First-principles data

## Cs2ZrCl4F2 [#12]
the Bethe-Salpeter equation for an X-ray absorption spectrum (on r2SCAN's bands) results
σ_abs at the first Cl K-edge XAS peak (BSE): 0.08 Mb

## NdBi2O4Cl [#123]
the Bethe-Salpeter equation for an X-ray absorption spectrum (on r2SCAN's bands) results
σ_abs at the first Cl K-edge XAS peak (BSE): 0.20 Mb

## Cs2AgSbCl6 double perovskite
the Bethe-Salpeter equation for an X-ray absorption spectrum (on r2SCAN's bands) results
σ_abs at the first Cl K-edge XAS peak (BSE): 0.13 Mb